Calculated properties

crystal; space group; system; functional; remark; result
AlGa2ZnBa; I-4m2, No. 119; neutral Ar interstitial, 25-atom cell; DFT-PBEsol; -; density of states within about 0.4 eV of the Fermi level 0.278 states/eV per atom
Nb11Ti; P2/m, No. 10; -; PET-OMat-S (machine-learned potential); -; volume 18.2 Å³/atom
Au7Pd; Fm-3m, No. 225; neutral Pd-site vacancy, 32-atom cell; TM; -; density of states within about 0.4 eV of the Fermi level 0.297 states/eV per atom
NbTiHfN3; P3m1, No. 156; (11-20)-oriented surface, 6.2 Å film; DFT-PBEsol; -; computed band gap 0.00 eV
Ga6Fe6Mn; Immm, No. 71; neutral Mn on the Ga site (6-fold site), 26-atom cell, from the pure elements; PET-OMat-S (machine-learned potential); -; defect formation energy 0.84 eV
Cd3MgSe4; P-43m, No. 215; -; vdW-DF3-opt1; -; computed band gap 0.92 eV
Ga2IrBa; R-3m, No. 166; (11-20)-oriented surface, 8.6 Å film; DFT-HSE06; doubtful: it includes the strain energy of another functional's geometry; surface energy 0.98 J/m2
TaRh2; Cmmm; (100) surface, 3.9 Å film; DFT (LDA); -; density of states within about 0.2 eV of the Fermi level 0.861 states/eV per atom
HCoOCl; P63mc, No. 186; Fe substituting for Co, 5.56% Fe; DFT-PBEsol; -; "net spin moment of the cell 55 μB; largest spin moment on one atom 3.644 μB"
CrHfCN; Cm; Fe substituting for Cr, 1 in 8; MACE-MPA-0 (machine-learned potential); -; substitution energy 1.00 eV
RuMoNb2; Fm-3m, No. 225; neutral Ru-site vacancy, 32-atom cell; DFT-r2SCAN; -; density of states within about 0.4 eV of the Fermi level 0.427 states/eV per atom
Ni4TiZrHfAs2P2; Pm, No. 6; -; DFT (LDA); doubtful: the average over energy may be far from the value at the Fermi level itself, and can even change the other way; density of states within about 0.4 eV of the Fermi level 0.396 states/eV per atom
Nb4VC2N3; Amm2; neutral N vacancy (site 3 of 3), 50-atom cell, from the pure elements; DFT-r2SCAN; -; defect formation energy 3.17 eV
InSiTe3; P-31m, No. 162; -; rev-vdW-DF2; -; bulk modulus 27 GPa
Ta3Li3O8N; P1, No. 1; far pair; DFT-HSE06; -; "lattice constant a 6.664 Å; lattice constant b 7.518 Å; lattice constant c 8.331 Å; shortest distance between the two N atoms 4.034 Å"
AgNCO; P21/m, No. 11; B substituting for N, 1 in 12; RS-DDH; -; "computed widest gap near the Fermi level 2.688 eV; computed gap between filled and empty levels 2.238 eV"
Al4Co3; R-3m, No. 166; (0001)-oriented surface, 19.2 Å film; DFT-r2SCAN; -; computed band gap 0.00 eV
Ti3NiS6; R-3; (11-20) surface, 8.6 Å film; r2SCAN+rVV10; -; density of states within about 0.2 eV of the Fermi level 0.378 states/eV per atom
Ni5Pd4; I4/mmm, No. 139; (1 1 0)-oriented surface, 11.0 Å film; MEAM (force field); -; surface energy 1.68 J/m2
VWO4; Pmn21, No. 31; (1 0 0)-oriented surface, 7.0 Å film; PBEsol+DMFT; -; "largest lasting moment of a d shell in the paramagnet 2.779 μB; largest instantaneous moment of a d shell 2.926 μB"
zirconium tritelluride; P21/m, No. 11; Ti substituting for Zr, 1 in 8; PET-OMAD-S (machine-learned potential); doubtful: it includes the strain energy of another functional's geometry; substitution energy 0.90 eV
Ta2Ru3Si2; R3m; Ni substituting for Ru (site 1 of 3), 1 in 12; r2SCAN+rVV10; doubtful: the moment doesn't fit the electron count, so bands are partly filled on this k-mesh; "net spin moment of the cell 1.778 μB; largest spin moment on one atom 0.492 μB"
Zn2Au2YMg; P-3m1, No. 164; -; PET-MAD-S 1.6 (machine-learned potential); -; bulk modulus 85 GPa
CuPdZrMg; F-43m, No. 216; neutral Mg on the Pd site, 32-atom cell, from the pure elements; DFT-r2SCAN; -; defect formation energy 1.84 eV